First-principles data

formula  functional  interfacial distance [Å]
Ir(111) on YVO4(100) (zircon structure)  r2SCAN+rVV10  2.04